First-principles data

CdHg5S5Se in No. 156, substitutional P impurity at the S site (site 3 of 5), 1/15 substitution by DFT (PBEsol) -> substitution energy E_sub 1.3 eV
CaZn2Sb2 in P-3m1, Al substituting for Zn, 1 in 12 by r2SCAN meta-GGA -> substitution energy E_sub 0.6 eV
In2AlGaAsSb3 in No. 38, substitutional Si impurity at the Ga site, 1/4 substitution by DFT (PBEsol) -> substitution energy E_sub 1.1 eV
Sn2CGe in Pmn21, B substituting for C, 1 in 8 by MACE-MPA-0 (machine-learned potential) -> substitution energy E_sub -0.9 eV
IrCuAl4 in No. 166, substitutional Pt impurity at the Ir site, 1/4 substitution by DFT (PBE) -> substitution energy E_sub -0.5 eV
TaSn3Se8, Sb substituting for Sn (site 1 of 2) in a sheet, 1 in 6 by r2SCAN+rVV10 (remark: doubtful: it includes the strain energy of another functional's geometry) -> substitution energy E_sub 0.2 eV
beta-InSe in P63/mmc, P substituting for Se, 1 in 16 by optB88-vdW (remark: doubtful: it includes the strain energy of another functional's geometry) -> substitution energy E_sub 1.6 eV
ordered GaP0.5As0.5 in No. 160, substitutional Sn impurity at the As site (site 2 of 2), 1/8 substitution by DFT (PBEsol) -> substitution energy E_sub 1.6 eV
ordered Ga0.25Al0.75N in No. 111, substitutional Sn impurity at the Ga site, biaxial ε∥ = -3% on (001), doping level 1/4 by DFT (PBE) (remark: doubtful: it includes the strain energy of another functional's geometry) -> substitution energy E_sub 3.5 eV
YScAlN3 in No. 156, substitutional C impurity at the N site (next to 3 Sc and 3 Y), 1/12 substitution by DFT (PBEsol) (remark: doubtful: it includes the strain energy of another functional's geometry) -> substitution energy E_sub 4.3 eV
ordered CdSe0.5Te0.5 in No. 160, substitutional As impurity at the Te site, 1/7 substitution by DFT (PBEsol) (remark: doubtful) -> substitution energy E_sub 1.3 eV
WMoSSe3 in P3m1, Te substituting for Se (site 1 of 3), 1 in 12 by rev-vdW-DF2 -> substitution energy E_sub 0.7 eV
cubic BaSi2, substitutional Zn impurity at the Si site, 1/16 substitution by DFT (PBE) -> substitution energy E_sub 0.0 eV
ordered Hf0.5Ti0.5Si2 in No. 2, substitutional Sc impurity at the Hf site, 1/6 substitution by DFT (PBE) -> substitution energy E_sub -0.1 eV
Hf3CN2 in No. 164, substitutional B impurity at the N site, 1/8 substitution by MACE-MPA-0 (machine-learned potential) -> substitution energy E_sub 2.3 eV
low-temperature Li3AsO4, substitutional Cl impurity at the O site (site 3 of 3), 1/16 substitution by DFT (PBEsol) -> substitution energy E_sub 3.3 eV